First-principles data

Compound; Space group; Case; Functional; Result
Co2 Ni1 Si5 Ta1; -; (11-20) film, film thickness ~8 Å, plane indexed on the ordered lattice, Ru replacing the outermost Co atoms; DFT (PBEsol); "mean nearest-neighbour (NN) spacing 2.322 angstrom; thickness d from the bottommost to the topmost atom 5.974 angstrom; first-neighbor distance from a substitutional site to the film's host atoms 2.360 angstrom"
Mo1 Ni2; -; (001) film, thickness ~11 Å, Co replacing the outermost Ni atoms; DFT (PBEsol); "mean nearest-neighbour (NN) spacing 2.503 angstrom; thickness d from the bottommost to the topmost atom 8.866 angstrom; first-neighbor distance from a substitutional site to the film's host atoms 2.519 angstrom"
tetragonal As1 La1 Ru2 Si1; No. 107; (100)-oriented surface, slab thickness = 12.6 Å; r2SCAN meta-GGA; "mean nearest-neighbour (NN) spacing 2.503 angstrom; geometric slab thickness excluding atomic radii 10.85 angstrom; shortest interatomic distance d_min 2.276 angstrom"
tetragonal Pd3 Pt5; No. 123; (110)-oriented surface, slab thickness = 7.8 Å; r2SCAN meta-GGA; "mean nearest-neighbour (NN) spacing 2.720 angstrom; geometric slab thickness excluding atomic radii 5.984 angstrom; shortest interatomic distance d_min 2.676 angstrom"
CdGeO3 perovskite; Pnma; (100) surface, 10.6 Å film; HSE06 hybrid DFT; "mean nearest-neighbour (NN) spacing 1.908 angstrom; geometric slab thickness excluding atomic radii 10.30 angstrom; shortest interatomic distance d_min 1.777 angstrom"
Ag2In2Sn; P4/mbm; (100) surface, 8.2 Å film; DFT (PBEsol); "mean nearest-neighbour (NN) spacing 2.863 angstrom; geometric slab thickness excluding atomic radii 6.564 angstrom; shortest interatomic distance d_min 2.775 angstrom"
trigonal Al1 O3 Sn1; No. 162; (112̄0)-oriented surface, slab thickness = 7.5 Å; r2SCAN meta-GGA; "mean nearest-neighbour (NN) spacing 1.912 angstrom; geometric slab thickness excluding atomic radii 4.883 angstrom; shortest interatomic distance d_min 1.819 angstrom"
FrCuO; Cmcm; (100) surface, 15.2 Å film; HSE06 hybrid DFT; "mean nearest-neighbour (NN) spacing 2.239 angstrom; geometric slab thickness excluding atomic radii 12.19 angstrom; shortest interatomic distance d_min 1.818 angstrom"
hexagonal Hf1 Po1; No. 194; (112̄0)-oriented surface, slab thickness = 3.7 Å; r2SCAN meta-GGA; "mean nearest-neighbour (NN) spacing 3.042 angstrom; geometric slab thickness excluding atomic radii 3.035 angstrom; shortest interatomic distance d_min 3.042 angstrom"
orthorhombic Co1 Mn5; No. 65; (100)-oriented surface, slab thickness = 3.5 Å; DFT (PBEsol); "mean nearest-neighbour (NN) spacing 2.360 angstrom; geometric slab thickness excluding atomic radii 3.768 angstrom; shortest interatomic distance d_min 2.332 angstrom"
Ba2YTaO6; I4/m; (100) surface, 5.9 Å film; HSE06 hybrid DFT; "mean nearest-neighbour (NN) spacing 2.068 angstrom; geometric slab thickness excluding atomic radii 4.955 angstrom; shortest interatomic distance d_min 1.836 angstrom"
orthorhombic Se1 Te1; No. 19; (001)-oriented surface, slab thickness = 11.2 Å; DFT (PBEsol); "mean nearest-neighbour (NN) spacing 2.555 angstrom; geometric slab thickness excluding atomic radii 9.668 angstrom; shortest interatomic distance d_min 2.522 angstrom"
tetragonal Cu1 Hf4 Zn1; No. 123; (110)-oriented surface, slab thickness = 6.7 Å; r2SCAN meta-GGA; "mean nearest-neighbour (NN) spacing 2.759 angstrom; geometric slab thickness excluding atomic radii 4.671 angstrom; shortest interatomic distance d_min 2.692 angstrom"
tetragonal In2 Ir3 V1; No. 123; (101)-oriented surface, slab thickness = 8.4 Å; DFT (PBEsol); "mean nearest-neighbour (NN) spacing 2.611 angstrom; geometric slab thickness excluding atomic radii 7.579 angstrom; shortest interatomic distance d_min 2.469 angstrom"
tetragonal Cr1 Zn1 Zr2; No. 123; (110)-oriented surface, slab thickness = 9.2 Å; r2SCAN meta-GGA; "mean nearest-neighbour (NN) spacing 2.757 angstrom; geometric slab thickness excluding atomic radii 7.178 angstrom; shortest interatomic distance d_min 2.717 angstrom"
monoclinic In1 S6 Sb3; No. 11; sheet, 1L; rVV10; "mean nearest-neighbour (NN) spacing 2.534 angstrom; thickness d from the bottommost to the topmost atom 10.02 angstrom; cell parameter a 3.841 angstrom; b lattice parameter 12.43 angstrom"
Co3 Fe1 Sc2; -; (10-10) film, film thickness ~8 Å, plane indexed on the ordered lattice, Nb replacing the outermost Sc atoms; DFT (PBEsol); "mean nearest-neighbour (NN) spacing 2.443 angstrom; thickness d from the bottommost to the topmost atom 6.935 angstrom; first-neighbor distance from a substitutional site to the film's host atoms 2.595 angstrom"
Al4 Ba1 Ga2; -; (110) film, film thickness ~9 Å, plane indexed on the ordered lattice, In replacing the outermost Ga atoms; DFT (PBEsol); "mean nearest-neighbour (NN) spacing 2.739 angstrom; thickness d from the bottommost to the topmost atom 8.243 angstrom; first-neighbor distance from a substitutional site to the film's host atoms 2.829 angstrom"
tetragonal Al3 Pt2 Ru2 Ti1; No. 99; (110)-oriented surface, slab thickness = 4.4 Å; r2SCAN meta-GGA; "mean nearest-neighbour (NN) spacing 2.523 angstrom; geometric slab thickness excluding atomic radii 2.247 angstrom; shortest interatomic distance d_min 2.437 angstrom"
monoclinic Ag1 Ca2 Cu2; No. 15; (010)-oriented surface, slab thickness = 8.4 Å; r2SCAN meta-GGA; "mean nearest-neighbour (NN) spacing 2.652 angstrom; geometric slab thickness excluding atomic radii 6.804 angstrom; shortest interatomic distance d_min 2.385 angstrom"
N1 Sb2 Sr4; -; (100) film, film thickness ~10 Å, plane indexed on the ordered lattice, P replacing the outermost Sb atoms; DFT (PBEsol); "mean nearest-neighbour (NN) spacing 2.771 angstrom; thickness d from the bottommost to the topmost atom 8.004 angstrom; first-neighbor distance from a substitutional site to the film's host atoms 3.007 angstrom"
Zr2TiN; Immm; (010) surface, 8.1 Å film; r2SCAN meta-GGA; "mean nearest-neighbour (NN) spacing 2.139 angstrom; geometric slab thickness excluding atomic radii 6.450 angstrom; shortest interatomic distance d_min 1.948 angstrom"
cubic Pu1 Rh3; No. 221; (111)-oriented surface, slab thickness = 9.1 Å; r2SCAN meta-GGA; "mean nearest-neighbour (NN) spacing 2.729 angstrom; geometric slab thickness excluding atomic radii 7.197 angstrom; shortest interatomic distance d_min 2.693 angstrom"
Mn2 Pt5 Zn1; -; (100) film, approx. thickness: 8 Å, orientation: {110} (parent cubic basis), substitution: Cr for outermost Mn; DFT (PBEsol); "mean nearest-neighbour (NN) spacing 2.563 angstrom; thickness d from the bottommost to the topmost atom 7.353 angstrom; first-neighbor distance from a substitutional site to the film's host atoms 2.518 angstrom"
orthorhombic K1 Na2 P1; No. 59; (010)-oriented surface, slab thickness = 6.4 Å; HSE06 hybrid DFT; "mean nearest-neighbour (NN) spacing 2.956 angstrom; geometric slab thickness excluding atomic radii 5.699 angstrom; shortest interatomic distance d_min 2.828 angstrom"
monoclinic As1 Pd3 Se1; No. 12; (001)-oriented surface, slab thickness = 6.4 Å; DFT (PBEsol); "mean nearest-neighbour (NN) spacing 2.507 angstrom; geometric slab thickness excluding atomic radii 4.650 angstrom; shortest interatomic distance d_min 2.473 angstrom"
ZnGeO₃ ilmenite; -; (101̄1)-oriented surface, slab thickness = 8.2 Å; HSE06 hybrid DFT; "mean nearest-neighbour (NN) spacing 1.811 angstrom; geometric slab thickness excluding atomic radii 8.080 angstrom; shortest interatomic distance d_min 1.705 angstrom"
tetragonal Si1 Zr8; No. 139; (001)-oriented surface, slab thickness = 4.2 Å; r2SCAN meta-GGA; "mean nearest-neighbour (NN) spacing 2.853 angstrom; geometric slab thickness excluding atomic radii 2.096 angstrom; shortest interatomic distance d_min 2.762 angstrom"
rhombohedral Pt1 Rh1; No. 166; (101̄1)-oriented surface, slab thickness = 9.4 Å; r2SCAN meta-GGA; "mean nearest-neighbour (NN) spacing 2.662 angstrom; geometric slab thickness excluding atomic radii 8.598 angstrom; shortest interatomic distance d_min 2.605 angstrom"
trigonal Mg1 Pb1 S3 Sn1; No. 156; (112̄0)-oriented surface, slab thickness = 5.9 Å; DFT (PBEsol); "mean nearest-neighbour (NN) spacing 2.531 angstrom; geometric slab thickness excluding atomic radii 4.113 angstrom; shortest interatomic distance d_min 2.374 angstrom"
Nb4V2C3; -; (10-10) film, about 9 Å thick ({11-20} on the underlying hexagonal axes), with W for the outermost Nb; DFT (PBEsol); "mean nearest-neighbour (NN) spacing 2.052 angstrom; thickness d from the bottommost to the topmost atom 7.608 angstrom; first-neighbor distance from a substitutional site to the film's host atoms 2.028 angstrom"
tetragonal Al1 Ta2; No. 140; (101)-oriented surface, slab thickness = 9.9 Å; r2SCAN meta-GGA; "mean nearest-neighbour (NN) spacing 2.654 angstrom; geometric slab thickness excluding atomic radii 8.502 angstrom; shortest interatomic distance d_min 2.576 angstrom"